Calculated properties

HSE06+D3 predicts that an atomically thin sheet of SiTe (silicon monotelluride) (C2) (3-layer slab) has an electron affinity of 3.49 eV.